DFT results

Lu6Ni2Sn (Immm), r2SCAN-optimized geometry with lattice parameters a < b < c by r2SCAN + Boltzmann transport with a constant mean free path (remark: not checked against measurements) -> orbital magnetoresistance with the field perpendicular to the current (three-axis average, field × mean free path = 100 T nm) 3.9 %, orbital magnetoresistance with the field perpendicular to the current (three-axis average, field × mean free path = 1000 T nm) 93 %, longitudinal orbital MR (three-axis average, field × mean free path = 100 T nm) 1.5 %, longitudinal orbital MR (three-axis average, field × mean free path = 1000 T nm) 24 %
the reaction Co(CH3CH(CH2)NC(CH3)NCH(CH3)CH3)(iPr-amd)* → Co(iPr-amd)* + CH3CH(CH2)NC(CH3)NCH(CH3)CH3* on Co/Si-terminated CoSi(100), iPr-amd: N,N'-diisopropylacetamidinate by r2SCAN+rVV10//rev-vdW-DF2 (remark: this method puts whole depositions too far uphill; the energy of spin polarization is rev-vdW-DF2's; the slab's lower magnetic state isn't used) -> reaction energy at infinite separation of the adsorbed species -0.58 eV
Ni(NH2)⁻ + NH2 channel of dissociative attachment to Ni(NH2)2 in the gas phase by CCSD(T)//ωB97X-D3(BJ) (remark: not checked against measurements; a ground state's spin is unsure; an electronic state is unsure) -> thermochemical threshold at 0 K 2.68 eV
amorphous InGaZnO4, In atom (neighbours O at 2.05, 2.09, 2.24 and 2.34 Å; H at 1.75 Å; nearest metal In at 3.17 Å; 1.75 Å from the defect) at an O vacancy holding two H (charge 0; as two H on metals; the missing O was bonded to 2 In and 1 Zn; nearest metals In at 2.0 Å, In at 2.4 Å, Zn at 3.2 Å, Ga at 3.3 Å and Ga at 3.6 Å) by LAK on r2SCAN geometries (remark: such values missed their lab check, which had only other elements; a learned potential made the glass) -> ¹¹⁵In C_Q -430 MHz, asymmetry parameter of the nuclear quadrupole interaction 0.48
CH2C(O)CCO* + O* -> CHC(O)CCO* + OH* on Ir (211) by rev-vdW-DF2 (remark: this method missed its lab check) -> energy barrier measured from the isolated adsorbed reactants 1.73 eV
the C11b WSi2(110) / 4 atomic planes of rock-salt TiN(001) / C11b WSi2(110) junction, listed from the bottom up, matched at 6:12:6 surface cells, strained by up to 2.3%, each crystal's close-packed rows turned from the last one's by 3° then 3° by r2SCAN meta-GGA (remark: an idealized interface) -> interlayer separation d (TiN/upper WSi2) 2.55 Å, nearest-neighbour N–Si spacing (minimum) between the TiN and the overlying WSi2 1.98 Å, nearest-neighbour N–W spacing (minimum) between the TiN and the overlying WSi2 2.31 Å, nearest-neighbour Ti–Si spacing (minimum) between the TiN and the overlying WSi2 2.58 Å, nearest-neighbour Ti–W spacing (minimum) between the TiN and the overlying WSi2 2.68 Å
amorphous HfO2 with 6.7 OH/nm², reaction Hf(NEtMe)4 → HfC12H32N4(H)* (in which the surface's O-H bond parts, with what it took from the surface in brackets; Hf(NEtMe)4 = tetrakis(ethylmethylamido)hafnium) at a full inhibitor layer of (dimethylamino)trimethylsilane (bound by SiMe3(NMe2) + H* → SiC3H9* + C2H7N; 2.5 per nm²), supercell area of 1.19 nm² by r2SCAN+rVV10 (remark: an unconfirmed saddle; one patch of a glass that a learned potential made) -> net Bader charge of the reacting O atom at the TS -1.31 e, net Bader charge of the reacting H atom at the TS 0.57 e, net Bader charge of the reacting Hf atom at the TS 2.40 e, net Bader charge of the reacting N atom at the TS -1.22 e
Hf0.5Zr0.5O2 (polar orthorhombic Pca2₁) doped with Gd on 6.25% of the cation sublattice and charge-balanced by vacancies on 1.56% of O sites, uniform switching with polar-spacer interchange, (111) film, ε_biax = 0%, one quasirandom Hf15Zr15Gd2O63 cell by r2SCAN+rVV10 (remark: this method missed its lab check; real films switch at far lower fields) -> intrinsic coercive field from max. dE/dP along the path, forward switching 10.9 MV/cm, theoretical intrinsic coercivity from the steepest slope of the polarization-reversal path, backward 7.8 MV/cm
acid hydrolysis of the Si–O bond in the SiO2 cluster model SiF3-OSi(OH)3 by aqueous H3O⁺, 1 M etchant, 3 more waters treated explicitly, associative channel by ωB97M-V/SMD//B3LYP-D4 (remark: this method missed its lab check; probably too high, as the hydronium must stay beside the bond) -> electronic energy of the reactant complex relative to the isolated reactants -38.2 kJ mol⁻¹, electronic energy of TS1 (Si–O bond formation) relative to the isolated reactants -29.3 kJ mol⁻¹, electronic energy of adduct IM1 with respect to the separated reactants -36.5 kJ mol⁻¹, electronic energy of TS2 (2 H transfers) relative to the separated reactants -12.0 kJ mol⁻¹, electronic energy of the second reaction intermediate (adduct) measured from the reactants at infinite separation -32.8 kJ mol⁻¹, electronic energy of TS3 (H transfer) relative to the separated reactants -6.9 kJ mol⁻¹
missing O atom near the interface of amorphous HfO2 with amorphous InGa3Zn2O8, at a depth of 4.0 Å in amorphous InGa3Zn2O8 from interface 2, with 1 Ga and 3 In nearest neighbors, EF = E_VBM of a-InGa3Zn2O8, relative to molecular O2 by r2SCAN meta-GGA (remark: one site in one model; includes a wider rearrangement of the stack; not converged with the cell's size; a lower structure may be missing; not checked against measurements) -> defect formation energy in charge state +2 -0.88 eV
ZrO2 (polar orthorhombic Pca2₁) doped with Al on 6.25% of the cation sublattice and charge-balanced by vacancies on 1.56% of O sites, (111)-oriented film, ε = -1% (biaxial), one Zr30Al2O63 special quasirandom structure, monodomain, x1 along the long cell axis, x3 along P referenced to fluorite by DFT-LDA (remark: not checked against measurements) -> stiffness tensor element c44 66 GPa, stiffness tensor element c55 2 GPa, stiffness tensor element c66 84 GPa
aluminum-doped tetragonal HfO2 (space group P42/nmc) with Al on 6.25% of its cation sites and compensating vacancies on 1.56% of its O sites, coherent with the (111) plane of the polar phase at +3% biaxial strain, in its own most stable orientation, one SQS supercell (Hf30Al2O63) by r2SCAN+rVV10 (remark: the tetragonal cell is distorted, and is tetragonal only on average) -> volume per cation site 33.60 Å³, half the trace of the in-plane stress tensor (tensile positive) 2.7 GPa
the gas-phase dissociative electron attachment e⁻ + Rh(allyl)(CO)2 → Rh(CO)2⁻ + allyl by r2SCAN-D4//ωB97X-D3(BJ) (remark: not checked against measurements) -> thermochemical threshold at 0 K 0.94 eV
P6_3mc GaN, (0001)-oriented film, +2% biaxial strain by r2SCAN meta-GGA (remark: not checked against measurements) -> a lattice parameter 3.247 Å, unit-cell dimension along the c axis 5.135 Å
the reaction cyclo[C(CH2CH3)CH2CH2CH2CH]* → cyclo[C(CH2CH3)CH2CH2CHCH]* + H* on Rh(211) by RPBE//rev-vdW-DF2 (remark: not checked against measurements) -> reaction energy at infinite separation of the adsorbed species -0.18 eV
(CH3)3CNH2* → CH3C(CH2)(CH3)NH2* + H* on Ru(0001) by harmonic transition-state theory on optB88-vdW//rev-vdW-DF2 (remark: the same calculation in rev-vdW-DF2 missed its lab check on barriers) -> 200 °C forward rate constant, log10(k/s⁻¹) 6.5, 300 °C forward rate constant, log10(k/s⁻¹) 7.5, 400 °C forward rate constant, log10(k/s⁻¹) 8.3, log10 of the reverse rate constant in s⁻¹ at 300 °C, per site at unit coverages 6.1, log10 of the reaction probability per gas-surface collision at 300 °C 0.0
the reaction W(CH3)2* → W(CH2)(CH3)* + H* on W(110) by r2SCAN+rVV10//rev-vdW-DF2 (remark: this method puts whole depositions too far uphill) -> reaction energy at infinite separation of the adsorbed species -0.32 eV
C6* chain scission to CCCCC* and C* over Si-terminated NbSi2(10-12), chain-C6: a chain of bare carbon atoms by optB88-vdW//rev-vdW-DF2 (remark: the same calculation in rev-vdW-DF2 missed its lab check; the surface itself rearranges) -> activation energy from the adsorbed reactant 2.08 eV
gas-phase reaction AsCl3 + HF → AsFCl2 + HCl by PBE0-D3(BJ) -> size of the imaginary frequency along the reaction coordinate at the transition state 149 cm-1, F···H separation in the TS structure for the bond undergoing scission 0.987 Å, As···Cl separation in the TS structure for the bond undergoing scission 2.519 Å, interatomic distance between chlorine and hydrogen in the transition state, for the bond that forms 1.816 Å, interatomic distance between arsenic and fluorine in the transition state, for the bond that forms 2.218 Å
bare TiN(100), reaction [C2H2N3]* + Ru(tmm)(CO)3 → [C2H2N3]Ru(tmm)(CO)2* + CO (Ru(tmm)(CO)3 = tricarbonyl(trimethylenemethane)ruthenium) at a full inhibitor layer of 1,2,4-triazole (bound by triazole → C2H2N3* + ½ H2; 5.6 per nm²), less one molecule per cell,, 1.78 nm² cell by optB88-vdW//r2SCAN+rVV10 (remark: not checked against measurements; its electronic state is in doubt) -> energy of the transition state with respect to the separated reactants 0.51 eV, barrier height measured from the adsorbed state 1.53 eV, energy change of reaction from isolated reactants to adsorbed products 0.04 eV, ΔE, separated reactants → separated products 0.26 eV
Te_S point defect in suspended monolayer 1T-PtS2 by r2SCAN+rVV10 (remark: such values missed their lab check) -> transition level ε(+/0) measured from the VBM -0.29 eV, transition level ε(+/0) measured down from the CBM 2.35 eV, (+1/0) transition level referenced to vacuum -6.97 eV, transition level ε(0/-) measured from the VBM 2.38 eV, transition level ε(0/-) measured down from the CBM -0.32 eV, (0/-1) transition level referenced to vacuum -4.30 eV
amorphous In-Ga-Zn-O (In:Ga:Zn = 4:1:1), O atom (bonded to 2 In, 1 Ga and 1 Zn at 1.93 to 2.26 Å), defect-free quenched configuration #3 by r2SCAN meta-GGA (remark: such values missed their lab check; a learned potential made the glass) -> C_Q(¹⁷O) 3.04 MHz, asymmetry parameter of the nuclear quadrupole interaction 0.71
ZrPdGe (Pnma), r2SCAN structure, axes b < a < c by r2SCAN + Boltzmann transport with a constant mean free path (remark: this method missed its lab check; its Fermi surface is small, so slight doping could change this greatly; the bands' parts of the mean Hall coefficient nearly cancel, so unequal scattering could change even its sign) -> nH(295 K) from the magnitude of the mean Hall coefficient 0.203 ×10²² cm⁻³, μH(295 K) per nm of mean free path 1.71 cm²/Vs
gas-phase release of a singly charged chlorine cation from SiHFCl2⁺ to form SiHFCl by ωB97M-V//ωB97X-D3(BJ) (remark: not checked against measurements) -> energy change on dissociation at 0 K 6.38 eV